Calculated properties

Li3LuAs2 (P-3m1), temperature: 300
functional: Boltzmann equation in r2SCAN
avg. lattice thermal conductivity (LTC) at room temperature with the r2SCAN meta-GGA: 3.87 W/m-K

Na2WO4 (Fd-3m), temperature: 300
functional: Boltzmann equation in r2SCAN
avg. lattice thermal conductivity (LTC) at room temperature with the r2SCAN meta-GGA: 2.42 W/m-K
lattice contribution to the thermal conductivity along the least conducting axis at room temperature, calculated by solving the BTE with the r²SCAN functional: 2.42 W/m-K
κ_L anisotropy (max/min) at room temperature from the r²SCAN phonon BTE: 1.00
average relative linewidth ⟨Γ/ω⟩ at room temperature from the r2SCAN phonon Boltzmann equation: 3.1 %
off-diagonal fraction κ_OD/κ_L at room temperature (BTE, r2SCAN): 13 %